Simulation summary

[GGA-PBEsol] Co₂BaSi in #194, (0001) in-plane biaxial strain of -2.4%: calculated band gap Eg = 0.00 eV
[rev-vdW-DF2] ordered Ge₀.₈₇₅Si₀.₁₂₅ in #115, +2% strain applied along the [100] axis: V/N = 23.9 Å^3/atom
[r²SCAN] Cu3Ni in P4/mmm: calculated band gap Eg = 0.00 eV [observed: Cu0.75Ni0.25 (alloy, Fm-3m): band gap 0 eV (metallic, no gap)]
[SevenNet-l3i5 (machine-learned potential)] Ga₂In₂SeTe₃ in #160: min. optical phonon freq. at Γ (imag. as negative) = 40.40 1/cm